DFT results

At the rev-vdW-DF2 level, SiCl4 adsorbed on the Br-precovered (6.5 nm⁻²), Si-terminated (112) surface of tetragonal MoSi2 (1.24 nm² cell) (remark: the surface itself rearranges; the layer has a lower arrangement that the search missed) shows a longest Cl-Si bond length within the adsorbate of 2.04 Å.